Simulation summary

Crystal	Space group	Method	Cell volume per atom [Å^3/atom]
TaNbRu4Pt2	I4/mmm	optPBE-vdW	15.2
MgInAlTe4	I-4	DFT-HSE06	34.8